## AlN(0001), with three F for every four top Al atoms, after replacing 1.0 N per nm² by 3 F each, removal of one surface atom as AlF3(g), surface area of 1.00 nm² per cell
r2SCAN+rVV10 results
remark: not checked against measurements; a rebuilt layer, which a real surface needn't reach; an upper bound; the polar slab has an unscreened field
E_rem, lowest value among the sites found, any ligands sourced from the surface: 5.27 eV

## H-passivated Ge(111) slab, one H per top Ge atom, with 0.8 HF per square nanometre adsorbed on it, removal of one surface atom as GeF(g), surface area of 1.25 nm² per cell
rev-vdW-DF2//r2SCAN+rVV10 results
remark: not checked against measurements; a rebuilt layer, which a real surface needn't reach; an upper bound
E_rem, lowest value among the sites found, any ligands sourced from the surface: 4.14 eV

## initially bare Ta(110), after adsorbing 9.8 O per nm², removal of one surface atom as TaO2(g), 0.92 nm² cell
rev-vdW-DF2//r2SCAN+rVV10 results
remark: not checked against measurements; an upper bound
E_rem, lowest value among the sites found, any ligands sourced from the surface: 7.82 eV

## (101) face of low cristobalite (SiO2), starting from 4.9 F nm⁻², following replacement of 1.8 O nm⁻² at a ratio of 2 F per O, removal of one surface atom as SiF4(g), surface area of 1.63 nm² per cell
r2SCAN+rVV10 results
remark: not checked against measurements; an upper bound
E_rem, lowest value among the sites found, any ligands sourced from the surface: 2.31 eV

## Br/Mo(100) with 15.2 Br atoms nm⁻² adsorbed on the originally clean surface, removal of one surface atom as MoBr2(g), surface area of 0.79 nm² per cell
RPBE//r2SCAN+rVV10 results
remark: not checked against measurements; a rebuilt layer, which a real surface needn't reach; an upper bound; its electronic state is in doubt; r2SCAN+rVV10's magnetism here may be an artefact
E_rem, lowest value among the sites found, any ligands sourced from the surface: 2.51 eV

## initially bare Si(111), with adatoms and rest atoms (2×2), after adsorbing 10.4 Br per nm², removal of one surface atom as SiBr4(g), 1.53 nm² cell
HSE06//r2SCAN+rVV10 results
remark: not checked against measurements; a rebuilt layer, which a real surface needn't reach; an upper bound
E_rem, lowest value among the sites found, any ligands sourced from the surface: -0.46 eV

## β-Si3N4(10-10) (4.5 NH2/nm², 4.5 NH/nm²) after uptake of 1.5 HF/nm², removal of one surface atom as NH3(g), surface area of 1.32 nm² per cell
HSE06//r2SCAN+rVV10 results
remark: not checked against measurements; an upper bound
E_rem, lowest value among the sites found, any ligands sourced from the surface: 0.26 eV

## HBr/m-ZrO2(-111) at a coverage of 10.5 HBr per nm², starting from the clean surface, removal of one surface atom as H2O(g), surface area of 1.33 nm² per cell
HSE06//r2SCAN+rVV10 results
remark: not checked against measurements; a rebuilt layer, which a real surface needn't reach; an upper bound
E_rem, lowest value among the sites found, any ligands sourced from the surface: 0.31 eV

## rearranged form of amorphous HfO2 with F, after adsorbing 6.7 HF per nm², removal of one surface atom as H2O(g), 1.20 nm² cell
HSE06//r2SCAN+rVV10 results
remark: not checked against measurements; a rebuilt layer, which a real surface needn't reach; an upper bound; one patch of a glass that a learned potential made
E_rem, lowest value among the sites found, any ligands sourced from the surface: 0.96 eV

## 4H-SiC(000-1), with one H on each top C atom, after adsorbing 12.2 O per nm², removal of one surface atom as SiO(g), 0.98 nm² cell
RPBE//r2SCAN+rVV10 results
remark: not checked against measurements; a rebuilt layer, which a real surface needn't reach; an upper bound; on the hexagonally stacked one of this polytype's two terraces
E_rem, lowest value among the sites found, any ligands sourced from the surface: 9.74 eV

## restructured C54 TiSi2(001) with 7.7 S nm⁻² adsorbed on the initially bare surface, removal of one surface atom as SiS(g), surface area of 1.57 nm² per cell
rev-vdW-DF2//r2SCAN+rVV10 results
remark: not checked against measurements; a rebuilt layer, which a real surface needn't reach; an upper bound
E_rem, lowest value among the sites found, any ligands sourced from the surface: 3.02 eV

## O-adsorbed ZrN(100) (θ = 14.3 O/nm², initially adsorbate-free surface), removal of one surface atom as Zr(g), surface area of 0.84 nm² per cell
r2SCAN+rVV10 results
remark: not checked against measurements; a rebuilt layer, which a real surface needn't reach; an upper bound; the slab may be too thin
E_rem, lowest value among the sites found, any ligands sourced from the surface: 12.30 eV

## HF-covered hexagonal La2O3(0001) (5.8 HF per nm², starting from the bare surface), removal of one surface atom as H2O(g), surface area of 1.20 nm² per cell
HSE06//r2SCAN+rVV10 results
remark: not checked against measurements; a rebuilt layer, which a real surface needn't reach; an upper bound
E_rem, lowest value among the sites found, any ligands sourced from the surface: 2.13 eV

## initially bare NbN(100), after replacing 2.6 N per nm² by 3 F each, removal of one surface atom as NbF5(g), 0.78 nm² cell
RPBE//r2SCAN+rVV10 results
remark: not checked against measurements; an upper bound
E_rem, lowest value among the sites found, any ligands sourced from the surface: 2.48 eV

## initially bare cubic TaN(100), after adsorbing 10.4 F per nm², removal of one surface atom as NF3(g), 0.77 nm² cell
rev-vdW-DF2//r2SCAN+rVV10 results
remark: not checked against measurements; an upper bound; r2SCAN+rVV10's magnetism here may be an artefact; the starting surface has a lower form
E_rem, lowest value among the sites found, any ligands sourced from the surface: 13.40 eV

## initially bare Al(100), after adsorbing 0.8 Br per nm², removal of one surface atom as AlBr(g), 1.27 nm² cell
RPBE//r2SCAN+rVV10 results
remark: not checked against measurements; an upper bound
E_rem, lowest value among the sites found, any ligands sourced from the surface: 1.63 eV